Computed values

Calculations on antipolar orthorhombic Pbca Hf₀.₅Zr₀.₅O₂ (in-plane lattice fixed to the polar phase's (011) plane at +1% biaxial strain, most stable orientation of this phase, one Hf₁₆Zr₁₆O₆₄ special quasirandom structure) with DFT-LDA (remark: not checked against measurements) yield a smallest of the three pseudocubic lattice parameters of 4.971 Å, an intermediate pseudo-cubic cell parameter of 5.026 Å and a longest pseudocubic lattice constant of 5.250 Å.

Calculations on gallium-doped ZrO₂ in the polar Pca2_1 phase, Ga on 6.25% of cation sites with compensating V_O on 1.56% of O sites (in-plane lattice fixed to the polar phase's (001) plane at -2% biaxial strain, most stable orientation of this phase, one Zr₃₀Ga₂O₆₃ special quasirandom structure) with r2SCAN meta-GGA (remark: not checked against measurements) yield a smallest of the three pseudocubic lattice parameters of 4.960 Å, an intermediate pseudo-cubic cell parameter of 5.175 Å and a longest pseudocubic lattice constant of 5.298 Å.